Calculated properties

a-Al2O3/a-InGaZnO4 stack, Zn atom (bonded to 3 O at 2.04 to 2.18 Å and 1 Ga at 2.41 Å; 3.4 Å from the defect's centre; 1.8 Å into the amorphous InGaZnO4 from the interface) at C on O's site with added H (charge +3; 0.3 Å into the amorphous InGaZnO4 from the interface) in a stack / HSE06 ΔSCF (remark: atoms' shifts narrowly missed their lab check; one small model of the interface; includes a wider rearrangement of the stack; atoms move off their sites; a lower structure may be missing) / Zn 2p BE shift (reference: mean peak position inside the amorphous InGaZnO4, defect absent): 0.63 eV
Y-substituted wurtzite AlN (8.33% cation-site substitution), (0001) film, biaxial strain ε = +3%, one quasi-random cation arrangement in an Al44Y4N48 cell / r2SCAN+rVV10 / effective coordination of Al atoms: 4.0 / average bond length of Al: 1.925 Å / effective coordination of Y atoms: 4.3 / average bond length of Y: 2.234 Å / effective coordination of N atoms: 3.8 / average bond length of N: 1.934 Å
splitting of chemisorbed SiBrCl2 into adsorbed SiCl2 and a bromine adatom on Si-terminated Mo5Si3(110) / optB88-vdW//rev-vdW-DF2 (remark: the same calculation in rev-vdW-DF2 missed its lab check) / activation energy (Ea) relative to the adsorbed reactant state: 0.18 eV
glassy InGaZnO4, O atom (bonded to 2 In and 2 Zn; 3.26 Å from the defect) at interstitial H (charge +1; as a hydroxyl; nearest metals Ga at 2.3 Å, Zn at 2.5 Å, Zn at 2.5 Å, In at 2.6 Å and Zn at 2.7 Å) / LAK on r2SCAN geometries (remark: such values missed their lab check; a learned potential made the glass) / ¹⁷O NMR quadrupolar coupling parameter C_Q: 3.07 MHz